Within PET-OMat-S (machine-learned potential), VZn7 in Fm-3m is found to have a shear modulus (Hill average) of 31.56 GPa, a Young's modulus (Hill average) of 83.61 GPa, an elastic constant C11 of 99.95 GPa, an elastic constant C12 of 69.31 GPa, an elastic constant C44 of 50.99 GPa and a Poisson's ratio (Hill average) of 0.325.

SnInNaO₄ in I4̄ was studied in GGA-PBEsol, where its shear modulus (Hill average) equals 12.39 GPa, its Young's modulus (Hill average) equals 33.47 GPa, its elastic constant C11 equals 48.30 GPa, its elastic constant C12 equals 32.65 GPa and its elastic constant C13 equals 33.65 GPa.

Within GGA-PBEsol, Hg3ZnS4 in R3m is found to have a shear modulus (Hill average) of 18.07 GPa, a Young's modulus (Hill average) of 49.49 GPa, an elastic constant C11 of 87.92 GPa, an elastic constant C12 of 47.36 GPa, an elastic constant C13 of 47.57 GPa and an elastic constant C33 of 108.8 GPa.

Within PET-OMat-S (machine-learned potential), Sn₂CaSrS₄ in P2/m is found to have a shear modulus (Hill average) of 30.27 GPa, a Young's modulus (Hill average) of 75.91 GPa, a highest zone-centre vibration of the computed cell of 239.1 cm⁻¹, a Poisson's ratio (Hill average) of 0.254, a longitudinal speed of sound in a polycrystal of 4.804 km/s and a transverse speed of sound in a polycrystal of 2.758 km/s.

In the lab, TiO2 (phase not stated) shows a Young's modulus of 282 GPa and a Poisson's ratio of 0.28 (polycrystal, 298 K). In the lab, TiO2 (rutile, P42/mnm) shows a shear modulus of 113.1 GPa and a longitudinal speed of sound of 9.21 km/s. Within GGA-PBEsol, TiO2(B) in C2/m is found to have a shear modulus (Hill average) of 64.11 GPa, a Young's modulus (Hill average) of 173.3 GPa, an energy relative to the anatase structure of 1.37 meV/atom, a Poisson's ratio (Hill average) of 0.351 and a longitudinal speed of sound in a polycrystal of 8.658 km/s.

Mo₆Nb in R3̄m was studied in PET-OMat-S (machine-learned potential), where its shear modulus (Hill average) equals 101.5 GPa, its Young's modulus (Hill average) equals 266.6 GPa, its elastic constant C11 equals 366.4 GPa, its elastic constant C12 equals 165.2 GPa, its elastic constant C13 equals 181.4 GPa and its elastic constant C33 equals 349.0 GPa.

Within GGA-PBEsol, GaIn₃AsSb₃ in R3m is found to have a shear modulus (Hill average) of 22.82 GPa, a Young's modulus (Hill average) of 58.92 GPa, an elastic constant C11 of 80.13 GPa, an elastic constant C12 of 32.18 GPa, an elastic constant C13 of 27.23 GPa and an elastic constant C33 of 89.37 GPa.

HfSi2GeO8 in Immm was studied in PET-MAD-S 1.6+D3(BJ) (machine-learned potential), where its shear modulus (Hill average) equals 150.6 GPa, its Young's modulus (Hill average) equals 379.3 GPa, its Poisson's ratio (Hill average) equals 0.260, its longitudinal speed of sound in a polycrystal equals 8.464 km/s, its transverse speed of sound in a polycrystal equals 4.824 km/s and its elastic Debye temperature equals 758.8 K.